First-principles data

[HSE06] ZrSiO4 [I41/amd], interstitial Pd: distance from the Pd atom to its nearest neighbour, Si (charge -3) = 2.22 Å
[DD-RSH-CAM] FeSi-type ruthenium monosilicide, Pd in an interstitial position (Pd_i): distance from the Pd atom to its nearest neighbour, Si (charge 0) = 2.13 Å, distance from the Pd atom to its nearest neighbour, Si (charge -1) = 2.14 Å